Computed values

Crystal & Space group & Functional & Result \\
\hline
tetragonal lithium copper manganese chloride LiCuMnCl$_{6}$ & P4$_{2}$nm & r2SCAN+U & theoretical band gap 0.8 eV \\
triclinic C$_{15}$H$_{8}$Br$_{2}$O$_{3}$ & P$\bar{1}$ & r2SCAN+rVV10 & nearest neighbours (H–O) 1.00 Å; nearest neighbours (C–H) 1.08 Å; nearest neighbours (C–O) 1.26 Å; nearest neighbours (C–C) 1.38 Å; nearest neighbours (C–Br) 1.90 Å \\